Compound  Space group  System  Method  Remark  Isotropic ²⁹Si hyperfine coupling a [MHz]  Axial ²⁹Si hyperfine coupling b (A∥ = a + 2b) [MHz]
quartz (SiO$_2$)  No. 154  B dopant on a Si site (B$_{\mathrm{Si}}$), charge +1, spin 1, about C2 symmetry, nucleus: Si with 4 O at 1.59 to 1.69 Å, 1.69 Å from the atom with the most spin, mean of 2 alike  PBEsol on HSE06 geometries  a lower, rearranged state exists; HSE06, which gave the structure, may spread the hole too far; the isotropic part lacks core polarization  8.78  -0.32
4H-SiC  -  complex formed by interstitial F and a C self-interstitial (F$_{\mathrm{i}}$–C$_{\mathrm{i}}$), 4H polytype, charge -2, spin 1/2, about Cs symmetry, nucleus: Si with 4 C at 1.84 to 1.89 Å, 4.39 Å from the atom with the most spin, mean of 2 alike  HSE06  the isotropic part lacks core polarization  -23.6  -2.07
diamond cubic Si  No. 227  interstitial B (B$_{\mathrm{i}}$), charge 0, spin 1/2, about Cs symmetry, nucleus: Si with 4 Si at 2.33 to 2.36 Å, 3.26 Å from the atom with the most spin  DD-PBE0 on HSE06 geometries  this charge is never the stable one; the isotropic part lacks core polarization  -68.0  -16.6
β-Si$_3$N$_4$  No. 176  complex formed by a P dopant on a Si site and an O dopant on a N site (P$_{\mathrm{Si}}$–O$_{\mathrm{N}}$), charge +1, spin 1/2, on the N site with 3 Si at a mean 1.73 Å, about Cs symmetry, nucleus: Si with 4 N at 1.70 to 1.78 Å, 2.89 Å from the atom with the most spin, mean of 2 alike  r²SCAN on HSE06 geometries  this charge is never the stable one; the isotropic part lacks core polarization  3.63  -0.49